Calculations on an O vacancy in the interfacial region of orthorhombic Hf0.5Zr0.5O2(100) on amorphous Al2O3 (d = 1.0 Å from interface 2 into a-Al2O3, first shell 2 Al / 1 Zr) with DFT (r2SCAN) (remark: one site in one model; a lower structure may be missing; the same calculation in HSE06 missed its lab check) yield a (+2/+1) charge transition level above the VBM of orthorhombic Hf0.5Zr0.5O2 of 2.54 eV.

Calculations on an O vacancy with 2 Al in place of Hf and Zr beside it near the interface of orthorhombic Hf0.5Zr0.5O2(100) on amorphous SiO2 (0.3 Å beyond interface 1, inside orthorhombic Hf0.5Zr0.5O2) with DFT (r2SCAN) (remark: one site in one model; involves a charge at which the stack's own anions bond to each other; the same calculation in HSE06 missed its lab check) yield a (+2/0) charge transition level above the VBM of orthorhombic Hf0.5Zr0.5O2 of 0.72 eV.